Simulation summary

compound	space group	case	method	result
Ti2FeRh5B2	P4/mbm	compare: mixture	PBEsol	volume in PBEsol 12.29 Å³ per atom; formation energy in PBEsol -0.589 eV per atom; largest moment on an atom in PBEsol 3.05 μB
Cs2RbBiCl6	Fm-3m	-	r²SCAN+rVV10	magnetic moment 0.00 μB/atom